Calculated properties

Compound & Space group & System & Method & Remark & Result \\
\hline
the gas-phase dissociation Ni(MeCp)F → NiF + MeCp & - & - & r2SCAN-D4//ωB97X-D3(BJ) & not checked against measurements; an electronic state is unsure & bond strength (BDE, 0 K) 3.84 eV \\
4H-SiC & P63mc & interstitial N next to interstitial O, 4H polytype, charge +1, Cs symmetry & PBEsol at r2SCAN's lattice & - & average distance between the defect N atom and 2 neighboring C atoms 1.458 Å; length of the defect's O-C bond 1.443 Å \\
reaction cyclo[CCHCHCHCHCHCHCH]* → CHCHCHCHCCHCHCH* on Al-terminated θ-CuAl2(001) & - & - & rev-vdW-DF2 & the surface itself rearranges & r‡(C–C), breaking bond 2.35 Å; absolute value of the transition-state imaginary frequency, frozen slab 124 cm^-1; q$_{Bader}$(ads) at the TS -3.79 e; zero-point vibrational energy correction to the forward reaction barrier -0.16 eV \\
zinc-blende Si$_{0.5}$Ge$_{0.5}$ & #216 & interstitial carbon ($\mathrm{C_{i}}$), an ordered alloy, charge +1, C2v symmetry, local vibrational mode: the highest of 4 & r²SCAN & - & KE(defect C)/KE(mode) 0.82; mode KE fraction on one Si at 1.84 Å from defect C (higher of 2 values) 0.09; kinetic energy fraction of the mode localized on the smaller contributor of the 2 Si neighbors at 1.84 Å from the defect C 0.09; vibration angle of the defect's C atom from a ⟨110⟩ direction 0 deg \\
anatase TiO2 & I41/amd & Na on Ti's site & HSE06 & the host's gap is unsure & (3+/2+) charge transition level above the VBM 1.17 eV; (3+/2+) charge transition level below the CBM 2.52 eV; (2+/0) charge transition level above the VBM 1.35 eV; (2+/0) charge transition level below the CBM 2.33 eV \\
reaction Rh(acac)(CO)2(g) + 2 SiH2Cl2(g) → RhSi(s) + CH3CCH(g) + SiCl2(g) + CH2CO(g) + 2 CO(g) + 1/2 H2(g) + 2 HCl(g) + H2O(g) & - & acac: acetylacetonate & ωB97M(2) with measured sublimation enthalpies and rev-vdW-DF2's formation energy of the solid & the same calculation in ωB97M-V missed its lab check & reaction enthalpy at 298 K 4.86 eV \\
amorphous InGaZnO$_{4}$ cooled from the melt at 3 K/ps & - & Zn atom (bonded to 4 O; to 5 O without the defect; 3.56 Å from the defect) at an O vacancy holding two H (charge +2; as one H on metal and a hydroxyl; the missing O was bonded to 2 In and 1 Ga; nearest metals Ga at 1.9 Å, In at 2.0 Å, In at 2.3 Å, Ga at 3.3 Å and Zn at 3.6 Å) & r²SCAN & not checked against measurements; a learned potential made the glass; without the cell's charged background, about 0.2 eV higher per unit of positive charge; with the core hole its sign may differ & Zn 1s binding energy shift in the initial-state approximation, relative to the Zn mean in the pristine film 0.60 eV; initial-state Zn 1s core-level shift (CLS) from the same atom's binding energy in the pristine structure 0.21 eV \\
gaseous SnCl2(SMe2) & - & - & PBE0-D3(BJ) & - & r$_{min}$(Sn–Cl), centre to ligand 2.409 Å; longest Sn-Cl bond length, centre to ligand 2.425 Å; Sn-S bond length (central atom to ligand) 2.772 Å; intrinsic atomic orbital charge on the central Sn 0.62 e; Q$_{Bader}$ of the central Sn 1.15 e \\
SiH$_{3}$OC(CH$_{3}$)(CHC(CH$_{3}$)(O)) on CoSi$_{2}$(111), Si termination & - & - & rev-vdW-DF2 & a lower, chelated state may have been missed & shortest adsorbate-to-substrate O–Si bond distance 1.75 Å; shortest adsorbate-to-substrate C–Si bond distance 2.00 Å; r$_{max}$(C–C), adsorbate-internal bonds 1.53 Å; longest C-O bond length in the adsorbate 1.44 Å; r(O–Si) within the adsorbate 1.66 Å; longest Si-H bond length in the adsorbate 1.50 Å \\
the reaction CH3CO* + O* → CH2CO* + OH* on Ni(111) & - & - & harmonic transition-state theory on optB88-vdW//rev-vdW-DF2 & the same calculation in rev-vdW-DF2 missed its lab check on barriers; the barrier may be too low, as DFT didn't follow the whole path & common logarithm of the rate constant of the forward reaction in s⁻¹ per site, at 200 °C and unit coverages 1.2; common logarithm of the rate constant of the forward reaction in s⁻¹ per site, at 300 °C and unit coverages 3.1; common logarithm of the rate constant of the forward reaction in s⁻¹ per site, at 400 °C and unit coverages 4.5; log10 of the site-normalized backward rate constant in s⁻¹ at unit coverages, 300 °C 7.4 \\
B-Nb2O5 & C2/c & Ge on Nb's site & HSE06 & not checked against measurements & most positive stable charge 1 e; lowest thermodynamically stable charge state -1 e \\
Mo(110), with half a layer of O in threefold hollows (2×1) & - & inhibitor layer of butanethiol (bound by BuSH → C4H9S* + ½ H2), 1.82 nm² cell, 0.6 molecules per nm² & r2SCAN+rVV10 & - & mean interatomic distance of the S-Mo bonds to the surface 2.46 Å; mean Bader charge summed over the atoms of a molecule's largest adsorbed fragment -0.36 e; change in the surface-normal dipole moment per cell compared with the uninhibited surface, positive if its positive end is on the vacuum side 0.52 e Å \\
clean TiN(100) & - & bis(ethylcyclopentadienyl)ruthenium adsorbed on a full inhibitor layer of 3-hexyne (bound by hexyne → C6H9* + ½ H2; 2.8 per nm²), 1.78 nm² cell & r2SCAN+rVV10 & not checked against measurements; its electronic state is in doubt & adsorption energy for molecular (undissociated) adsorption, negative if favourable -0.76 eV \\
sphalerite ZnTe & - & cadmium atom occupying a zinc lattice site ($\mathrm{Cd_{Zn}}$), neutral & r²SCAN & a lower structure may have been missed; this charge state may not be the stable one & shortest Cd–Te distance around Cd (×4) 2.80 Å; harmonic cadmium–tellurium stretch constant for the 4 closest tellurium atoms 4.0 eV/Å² \\
H at the Rh Σ3 (112)[1-10] symmetric tilt GB (fcc) & - & one solute atom per 0.71 nm² & PBEsol & only its sign in r2SCAN was checked against measurements & Rice-Wang embrittlement energy per solute atom, signed negative for embrittlers and positive for cohesion enhancers, solute not redistributed after cleavage -0.46 eV \\
(111) face of bare silver & - & ordered monolayer of the thiol C10H5F17S (R-SH → RS* + ½ H2, R = 1H,1H,2H,2H-perfluorodecyl), 2.78 molecules per nm², 1 per cell & r2SCAN+rVV10 on rev-vdW-DF2 geometries & not checked against measurements & φ (uncoated substrate) 4.53 eV \\
InAs (F-43m) at a substitutional Be doping level of 6.6×10²⁰ cm⁻³ (In-site dopant fraction x = 3.7%) & - & periodic array of neutral dopants, at the undoped r2SCAN+rVV10 lattice, no spin-orbit coupling & HSE06 on r2SCAN geometries & not checked against measurements & free-hole density normalized to the dopant density (p/N$_{dop}$) 1; calculated intrinsic band gap of the host material 0.394 eV \\
N segregated to the coincidence interface between W(001) and TiN(001) & - & one solute atom per 0.80 nm², matched at 8:9 surface cells, rotated by 45°, TiN strained by -0.2% and -0.2% & PBEsol & the same calculation in r2SCAN missed its lab check; an idealized interface, with no sites tried inside the TiN & change in Griffith work of interfacial separation per solute atom (Rice-Wang, negative if embrittling), solute on the tungsten fracture surface -0.63 eV \\
V2AlC & P63/mmc & Co migration by the vacancy mechanism, on Al's site, paired with a vacancy of Al & HSE06 on r2SCAN geometries & not checked against measurements; a hybrid on so coarse a k-mesh is unreliable in a metal; activation energies built on it missed their lab check & barrier to migration parallel to the (001) plane 0.86 eV; E$_{saddle}$,max (solute hops) − E$_{min}$ (solute–vacancy pair) 0.86 eV \\
hexagonal La$_{2}$O$_{3}$ & - & tin–vacancy pair moving on the lanthanum sublattice, path: the lowest for long-range travel within one plane, charge -2 & HSE06 & not checked against measurements & migration energy barrier 1.39 eV \\
Ru1 Si1 & #221 & platinum atom occupying a silicon lattice site ($\mathrm{Pt_{Si}}$) & r2SCAN + defect scattering theory & not checked against measurements; spin-orbit coupling would change it & residual resistivity increase per at.% of defects, dilute limit 34.0 μΩ cm per at.% \\
gas-phase reaction InH2(SiH3) → InH + SiH4 & - & - & CCSD(T)//PBE0-D3(BJ) & not checked against measurements & 298 K reaction enthalpy 11.1 kJ mol⁻¹ \\
quartz (SiO$_{2}$) & #154 & fluorine atom occupying an oxygen lattice site next to a fluorine atom occupying an oxygen lattice site ($\mathrm{F_{O}}$–$\mathrm{F_{O}}$), charge -1, spin 1/2, about C1 symmetry, nucleus: Si with 3 O at 1.65 to 1.68 Å and 1 Si at 2.35 Å, 2.35 Å from the atom with the most spin & DD-PBE0 on HSE06 geometries & this charge is never the stable one & spin density integrated over the atom's Voronoi cell 0.237 electrons \\
isolated tungsten atom on a free-standing hexagonal BN monolayer with a quadruple vacancy, formed by removing one B atom and the three atoms bonded to it & - & - & r2SCAN+rVV10 & not checked against measurements; the atom falls into the opening, which then holds it; leaving the opening costs more & through-sheet diffusion barrier from where the atom lands 0.00 eV \\